{"compound": "missing O atom near the interface of noncrystalline Al2O3 with the β-Ga2O3(-201) surface", "system": "5.4 Å into the amorphous Al2O3 from interface 2, at a site bonded to 3 Al, Fermi level at the VBM of β-Ga2O3, against O2 molecules", "method": "HSE06", "remark": "one site in one model; not checked against measurements", "defect formation energy in charge state 0 [eV]": 5.91}
{"compound": "amorphous oxide with a metal composition of In:Ga:Zn = 4:2:3", "system": "H atom (neighbours In at 1.82 Å (which has 5 O), In at 2.03 Å (5 O), Ga at 2.15 Å (4 O); nearest O at 2.24 and 2.32 Å) at interstitial H (charge -1; as H on metal; nearest metals In at 1.8 Å, In at 2.0 Å, Ga at 2.1 Å, In at 2.6 Å and In at 3.5 Å)", "method": "HSE06 on r2SCAN geometries", "remark": "such values missed their lab check, which had only other elements; a learned potential made the glass; usually not the lowest form at this charge", "nuclear quadrupole coupling constant C_Q of ²H [MHz]": 0.044, "η (EFG)": 0.60}
{"compound": "gas-phase reaction Bi(NHMe)3 → Bi(NHMe)2 + NHMe", "method": "PBE0-D3(BJ)", "length of the Bi-N bond to the dissociating ligand before dissociation [Å]": 2.134, "cumulative Wiberg-Mayer bond order of the leaving ligand to the remaining fragment": 0.84, "relaxed force constant of the dissociating bond [N/m]": 217, "sum of Bader atomic charges over the leaving ligand in the reactant [e]": -0.47, "electronic bond dissociation energy without fragment relaxation [kJ mol⁻¹]": 240}
{"compound": "AlN(0001) with three NH2 and one NH3 per four surface Al atoms", "system": "(benzene)(1,3-cyclohexadiene)ruthenium adsorbed, in-plane cell area 1.00 nm², pressure of the gas 10 Pa", "method": "transition-state theory on rev-vdW-DF2//r2SCAN+rVV10", "remark": "not checked against measurements; the polar slab has an unscreened field", "log₁₀ of the equilibrium fractional surface coverage of the undissociated molecule at 250 °C, reactions excluded": -9.0}
{"compound": "Si(001)-(2×1)-Cl surface with the in-plane lattice strained −1.5% from its unstrained value", "system": "reaction SiCl2(g) + Cl* → SiCl3* (insertion in a surface bond) at a surface Si atom, 2.29 nm² simulation cell", "method": "r2SCAN+rVV10", "Si-Si bond length of the newly formed bond in the product [Å]": 2.36, "interatomic distance of the newly created Si-Cl bond in the reaction product [Å]": 2.04}
{"compound": "bare Cu(111) slab", "system": "inhibitor layer of 1-hexene (bound by BuCHCH2 → C6H11* + ½ H2), 1.48 nm² periodic slab model", "method": "optB88-vdW//r2SCAN+rVV10", "remark": "r2SCAN+rVV10 missed its lab check on layers' densities and losses; the full layer is unfavourable at 200 °C and 100 Pa", "stepwise reaction energy per added molecule for a coverage increase from 2 to 2.7 molecules/nm² [eV]": 0.07, "stepwise reaction energy per added molecule for a coverage increase from 2.7 to 3.4 molecules/nm² [eV]": 0.55}
{"compound": "amorphous Al2O3 with 7.2×10¹⁴ OH/cm²", "system": "reaction O-H* + Ru(EtCp)2 → O-Ru(EtCp)* + EtCpH (Ru(EtCp)2 = bis(ethylcyclopentadienyl)ruthenium) at a full inhibitor layer of acetylacetone (enol) (bound by Hacac + OH* → C5H7O2* + H2O; 3.6 per nm²), less one molecule per cell,, 1.11 nm² periodic slab model", "method": "r2SCAN+rVV10", "remark": "an unconfirmed saddle; one patch of a glass that a learned potential made; the slab has a lower form", "interatomic distance between the reacting hydrogen and carbon atoms at the transition state [Å]": 1.12, "interatomic distance between the reacting ruthenium and oxygen atoms at the transition state [Å]": 2.90, "interatomic distance between the reacting oxygen and hydrogen atoms at the transition state [Å]": 2.06, "shortest of the 5 reacting Ru–C distances at the transition state [Å]": 2.18, "reacting ruthenium–carbon distance at the transition state, longest of 5 [Å]": 2.38}
{"compound": "amorphous TiO2 with 4.1×10¹⁴ OH/cm²", "system": "reaction O-H* + HfCl4 → O-HfCl3* + HCl at a full inhibitor layer of ethanol (bound by EtOH + OH* → C2H5O* + H2O; 4.1 per nm²), less one molecule per cell,, in-plane cell area 1.46 nm², pressure of the gas 10 Pa", "method": "transition-state theory on rev-vdW-DF2//r2SCAN+rVV10", "remark": "not checked against measurements; from a constrained structure, not a true saddle; one patch of a glass that a learned potential made; the products lie above the transition state; with estimated vibrations", "Arrhenius activation energy of the reaction from the adsorbed state at 250 °C [eV]": 0.79, "base-10 logarithm of the unimolecular rate constant from the adsorbed state in s⁻¹ at 250 °C": 5.5, "log10 of the reactive uptake coefficient at 250 °C": 0.0}